* amorphous SiO2 with a surface OH density of 4.1 nm⁻², reaction O-H* + O-In(OH)2* → (O)2In(OH)* + H2O (condensation; following O-H* + InMe3 → O-InMe2* + CH4 and then O-InMe2* + H2O → O-InMe(OH)* + CH4 and then O-InMe(OH)* + H2O → O-In(OH)2* + CH4; the grafted In is bonded to one O and one OH of the surface), 1.45 nm² cell: r²SCAN+rVV10 (remark: one patch of a glass that a learned potential made) E_HOMO (slab, vs. vacuum, before reaction) -7.63 eV, E_LUMO of the slab vs. vacuum (before the step) -2.72 eV, change in outward dipole moment per cell from the initial surface to the transition state 0.15 e Å
* β-Si3N4(0001) surface with 6.0 NH2/nm² and 6.0 NH/nm², reaction Ta-N-H* + AlCl3 → Ta-N-AlCl2* + HCl (next cycle's ligand exchange; following N-H* + TaCl5 → N-TaCl4* + HCl and then N-TaCl4* + NH3 → N-TaCl3(NH2)* + HCl and then N-TaCl3(NH2)* + NH3 → N-TaCl2(NH2)2* + HCl and then N-TaCl2(NH2)2* + NH3 → N-TaCl(NH2)3* + HCl and then N-TaCl(NH2)3* + NH3 → N-Ta(NH2)4* + HCl; the grafted Ta is bonded to one NH of the surface), 1.50 nm² cell: r²SCAN+rVV10 E_HOMO (slab, vs. vacuum, before reaction) -4.36 eV, E_LUMO of the slab vs. vacuum (before the step) -0.98 eV, vacuum-aligned highest occupied eigenvalue of the slab in the final state without any gas-phase product -4.93 eV, lowest unoccupied orbital energy of the slab on the vacuum scale after the step, once any gaseous product has left -1.77 eV
* F-terminated Si0.5Ge0.5(100)-(2×1) with one F per dimer atom, etch step (*Ge)(*GeF)(*Si)SiF + H(g) → (*Ge)(*GeF)SiHF + *Si• (H• breaking the Si-Si back bond), at a site with one Si that starts bonded to F at 1.59, Si at 2.35, Ge at 2.39 and Ge at 2.47 Å, whose 2.35 Å bond breaks, 1.22 nm² cell: r²SCAN+rVV10 (remark: its k-points omit Γ, so the gap may be too wide; one random arrangement of the alloy) HOMO level of the slab before the etch step (E_vac = 0) -7.05 eV, energy of the lowest unoccupied state of the initial slab, referenced to vacuum -5.64 eV